| formula | space group | functional | density of states within about 0.2 eV of the Fermi level [states/eV per atom] | shear modulus (Hill average) [GPa] | Young's modulus (Hill average) [GPa] | Poisson's ratio (Hill average) | longitudinal speed of sound in a polycrystal [km/s] | transverse speed of sound in a polycrystal [km/s] |
|---|---|---|---|---|---|---|---|---|
| orthorhombic Sc4SnSe3 | Cmmm, No. 65 | DFT-PBEsol | 0.463 | 45.26 | 114.6 | 0.266 | 5.165 | 2.915 |